r²SCAN-D4/SMD//B3LYP-D4 run on aqueous-phase scission of the silicon–oxygen bond in SiF₃-OSiH₃ (a molecular model for SiO₂) by the HF₂⁻ ion, with 4 extra explicit water molecules and 1 M etchant, via an associative route (remark: this method missed its lab check; the change with temperature is unreliable) finished: log10 of the Eyring rate per bond in s⁻¹ (80 °C, 1 mol/L of etchant) = 8.0
HSE06 run on 4H-carborundum, complex formed by sulfur at the carbon position and vanadium at the silicon position, 4H polytype, charge +2, spin 1/2, on the quasi-cubic site of C and the quasi-cubic site of Si, about Cs symmetry, nucleus: C with 3 Si at 1.86 to 1.87 Å and 1 V at 1.95 Å, 1.95 Å from the atom with the most spin, mean of 2 alike finished: isotropic ¹³C hyperfine coupling a = -14.0 MHz, axial ¹³C hyperfine coupling b (A∥ = a + 2b) = 3.20 MHz, net spin on the atom (in its Voronoi cell) = 0.005 electrons, net s spin on the atom (in its PAW sphere) = -0.002 electrons, net p spin on the atom (in its PAW sphere) = -0.005 electrons
PBEsol on HSE06 geometries run on m-hafnium(IV) oxide, complex formed by niobium at the hafnium position and an oxygen vacancy (Nb_Hf–V_O), charge +2, spin 1/2, on the O site with 3 Hf at a mean 2.08 Å, about C1 symmetry, nucleus: O with 1 Nb at 1.97 Å and 2 Hf at 2.12 to 2.17 Å, 1.97 Å from the atom with the most spin finished: isotropic ¹⁷O hyperfine coupling a = 2.50 MHz, axial ¹⁷O hyperfine coupling b (A∥ = a + 2b) = -5.22 MHz, quadrupole coupling eQVzz/h of ¹⁷O = -1.85 MHz, net spin on the atom (in its Voronoi cell) = 0.058 electrons
r2SCAN run on α-quartz silicon(IV) oxide, complex formed by sulfur at the oxygen position and zirconium at the silicon position (S_O–Zr_Si), overall spin moment 0 μB when the defect charge is +2, 1 μB when it is +1, metastable arrangement when it is +2 (remark: it has rearranged away from the named sites; such values missed their lab check) finished: relaxation energy (charge +1, from the geometry of charge +2) = 3.36 eV
PBE0-D3(BJ)/SMD//B3LYP-D4 run on wet-etch step in which water, helped by NH₃, breaks the Si-Si bond of SiH₂-Si on an edge of a ten-atom silicon cluster terminated by H (cluster model of the (100) Si face), 3 additional explicit water molecules, 1 M etchant, direct pathway without adduct formation (remark: this method missed its lab check; the change with temperature is unreliable) finished: log10 of the Eyring rate per bond in s⁻¹ (80 °C, 1 mol/L of etchant) = 1.0
r²SCAN-D4//ωB97X-D3(BJ) run on intermediate of the gas-phase ligand exchange ScCp2Cl + AlCl3 → ScCpCl2 + AlCpCl2, singlet, with both the reactant and the product bonds (remark: not checked against measurements) finished: enthalpy at 298 K relative to the separated reactants = -83.2 kJ/mol
RPBE run on Zn at the Al Σ11 (113) symmetric tilt GB with [1-10] tilt axis (fcc), solute coverage of one atom per 0.93 nm² (remark: the same calculation in r2SCAN missed its lab check) finished: segregation energy from a substitutional site in bulk Al (negative if bound) (most stable site) = -0.06 eV
r²SCAN molecular dynamics run on structurally rearranged model of a-Si₃N₄ with F and NH species, one impact of a neutral 50 eV Ar atom, incident at 75° from the normal, on a line that passes 1.95 Å from F 0.4 Å below the top and 1.99 Å from H 0.7 Å above the top, slab at 0 K, depths below the host's highest atom, negative above it (remark: one trajectory, not a mean; a learned potential made the glass) finished: gain in potential energy (at 0.8 fs) = -0.01 eV, gain in potential energy (at 5 fs) = 0.03 eV, gain in potential energy (at 9.2 fs) = 0.07 eV, gain in potential energy (at 13.4 fs) = 0.08 eV, gain in potential energy (at 17.6 fs) = 0.03 eV, gain in potential energy (at 21.8 fs) = 0.00 eV
r2SCAN run on amorphous In-Zn mixed oxide with a molar In-to-Zn ratio of 1:2, O atom (bonded to 1 In and 3 Zn; 3.48 Å from the defect) at interstitial H (charge +1; as a hydroxyl; nearest metals Zn at 2.5 Å, In at 2.6 Å, Zn at 2.6 Å, Zn at 2.6 Å and In at 3.0 Å) (remark: not checked against measurements; a learned potential made the glass; includes a lasting rearrangement of the glass; without the cell's charged background, about 0.2 eV higher per unit of positive charge; with the core hole its sign may differ) finished: initial-state O 1s binding-energy shift (relative to its element's mean in the defect-free film) = -0.04 eV, initial-state O 1s binding-energy shift (relative to the same atom without the defect) = 0.55 eV
PBE0-D3(BJ)//ωB97X-D3(BJ) run on gas-phase ion-pair formation e⁻ + SiCl2(NMe2) → SiCl2⁻ + NMe2⁺ (rearranged) + e⁻ (remark: not checked against measurements) finished: thermochemical threshold energy at 0 K = 6.91 eV
HSE06 on r²SCAN geometries run on amorphous Ga-Zn mixed oxide with a molar Ga-to-Zn ratio of 2:1, Zn atom (bonded to 4 O; 2.39 Å from the defect) at an O vacancy holding one H (charge -1; as H on metal; the missing O was bonded to 2 Ga and 2 Zn; nearest metals Ga at 1.6 Å, Ga at 2.1 Å, Zn at 2.4 Å, Zn at 3.3 Å and Zn at 3.4 Å) (remark: such values missed their lab check; a learned potential made the glass; metals trap two of the electrons; includes a lasting rearrangement of the glass) finished: quadrupole coupling C_Q of ⁶⁷Zn = -24.2 MHz
r²SCAN+rVV10 run on one Cd atom on free-standing monolayer 1H-WSe2 with O in place of one Se of the upper face, where it lands from below finished: Bader charge of Cd = 0.06 e, Hirshfeld moment of Cd = 0.00 μB, net spin moment = 0.0 μB, shortest Cd-Se distance = 3.53 Å